DFT results

crystal & space group & case & functional & workfunction [eV] \\
\hline
dizirconium carbide (10$\bar{1}$1) surface & R$\bar{3}$m & 11.3 Å thick film & MS0 & 3.07 \\
ordered InAs$_{0.5}$Sb$_{0.5}$ (100) surface & P4/nmm & 5.7 Å thick film & PBEsol & 4.43 \\